Crystal & Symmetry & System & Theory & Result \\
\hline
Nb5B2P & I4/mcm & - & MN15-L & density of states N(E) averaged over approximately E_F ± 0.4 eV 0.280 states/eV per atom \\
ScZrCoZn & F-43m, cubic & hafnium dopant on a zirconium site, 12.5% Hf-doped & HSE12s & density of states N(E) averaged over approximately E_F ± 0.4 eV 0.500 states/eV per atom; spin polarization near the Fermi level 8.92 %; net spin magnetic moment per cell 6.126 μB; highest spin moment of any atom 1.985 μB \\
SrCu2Al3 & Cmcm & neutral Cu vacancy, 24-atom cell & DFT (PBEsol) & density of states N(E) averaged over approximately E_F ± 0.4 eV 0.305 states/eV per atom \\
Ga5AlN2As4 & Cm & - & r2SCAN meta-GGA & density of states N(E) averaged over approximately E_F ± 0.4 eV 0.023 states/eV per atom \\